Crystal, Symmetry, System, Method, Vibrational energy ħω of B in the fixed host (lower of two modes across the path) [meV], Vibrational energy ħω of B in the fixed host (higher of two modes across the path) [meV]
AlTa₂C, "P6₃/mmc, no. 194", "boron diffusing interstitially, B on the C site with that atom kicked out in the ground state, at the highest saddle point for 3D diffusion, where B has 2 C and 1 Ta neighbors", r²SCAN, 95, 107